With r2SCAN meta-GGA, we obtain for ZnAu5La (I-4m2, tetragonal) a Zn quadrupolar coupling constant CQ (absolute value) of 9.48 MHz and a highest ν_NQR(Zn) of 2.84 MHz.
Calculations on AlNi4Fe3 (I4/mmm, tetragonal) with r2SCAN meta-GGA yield an Al quadrupolar coupling constant CQ (absolute value) of 1.20 MHz and a highest ν_NQR(Al) of 0.359 MHz.
With r2SCAN meta-GGA, we obtain for TiHfAsP (P-6m2, hexagonal) a Ti quadrupolar coupling constant CQ (absolute value) of 10.6 MHz, a highest ν_NQR(Ti) of 2.28 MHz, a Vzz(P) of 0.97 ×10²¹ V/m² and a ηQ(P) of 0.00.
Calculations on Pb2KCsCl6 (R3, rhombohedral) with r²SCAN+rVV10 yield a K quadrupolar coupling constant CQ (absolute value) of 1.22 MHz and a highest ν_NQR(K) of 0.611 MHz.
With r2SCAN meta-GGA, we obtain for Rh4Ca2SbAs3 (P-4m2, tetragonal) a Sb quadrupolar coupling constant CQ (absolute value) of 272 MHz and a highest ν_NQR(Sb) of 81.7 MHz.
Calculations on AlCu2Pd6 (Fmmm, orthorhombic) with r2SCAN meta-GGA yield an Al quadrupolar coupling constant CQ (absolute value) of 1.80 MHz and a highest ν_NQR(Al) of 0.538 MHz.
Calculations on ULi2K2S4 (C2/m, monoclinic) with r2SCAN meta-GGA yield a Li quadrupolar coupling constant CQ (absolute value) of 0.036 MHz and a highest ν_NQR(Li) of 0.018 MHz.
Calculations on Ga3Ru2Li (Cmmm, orthorhombic) with r2SCAN meta-GGA yield a Ru quadrupolar coupling constant CQ (absolute value) of 19.1 MHz and a highest ν_NQR(Ru) of 5.71 MHz.
Calculations on molybdenum dibromide dioxide (MoO2Br2) (Pmm2, orthorhombic) with r²SCAN+rVV10 yield a Br quadrupolar coupling constant CQ (absolute value) of 190 MHz and a highest ν_NQR(Br) of 97.4 MHz.
With r²SCAN+rVV10, we obtain for NaK5O2Cl2 (Amm2, orthorhombic) an O quadrupolar coupling constant CQ (absolute value) of 0.925 MHz and a highest ν_NQR(O) of 0.277 MHz.
Calculations on norsethite barium magnesium carbonate (R-3m, rhombohedral) with r2SCAN meta-GGA yield a Mg quadrupolar coupling constant CQ (absolute value) of 0.709 MHz, a highest ν_NQR(Mg) of 0.213 MHz, a Vzz(C) of 3.10 ×10²¹ V/m², a ηQ(C) of 0.00, a Vzz(O) of 12.2 ×10²¹ V/m² and a ηQ(O) of 1.
Calculations on CrCaSi2O6 (C2/c, monoclinic) with r²SCAN+U yield a Cr quadrupolar coupling constant CQ (absolute value) of 35.3 MHz, a highest ν_NQR(Cr) of 17.7 MHz, a Vzz(Si) of -4.37 ×10²¹ V/m² and a ηQ(Si) of 0.59.